Computed values

Task: estimate the r2SCAN50 result for ZnHg5Se5Te (P3, trigonal) (biaxially strained by +2% in the (0001) plane).
Answer: calculated direct band gap 2.396 eV